Computed values

compound, symmetry, theory, result
brownmillerite-type dicalcium ferrite, -, r2SCAN+U, net magnetic moment 0.00 μB/atom
ordered Ba0.8Sr0.2O, P6_3/mmc, "the learned potential PET-MAD, at its own relaxed structure and not DFT's", volume by a learned potential 20.44 Å³ per atom; formation energy by a learned potential -2.855 eV per atom; energy above rivals by a learned potential 44 meV per atom
Cs2NbVBr6, P-3m1, r2SCAN+U+rVV10, volume 31.3 Å³/atom
Rb2InBr5, Cmcm, r2SCAN+rVV10, net magnetic moment 0.00 μB/atom
Ba2LuBiO6, R-3, r2SCANh, calculated least direct gap 3.50 eV; density 8.15 g/cm³; energy above competing phases -106 meV/atom
SrGa3Si3, Pm-3n, r²SCAN, density 3.92 g/cm³; energy above competing phases 233 meV/atom; cohesive energy 3.55 eV/atom; states at Fermi level 0.24 per eV per atom
Li4AmZrN4, P-3m1, r²SCAN, formation energy -1.08 eV/atom
FeCo3NiAl3, R-3m, GGA-PBE, formation energy -0.46 eV/atom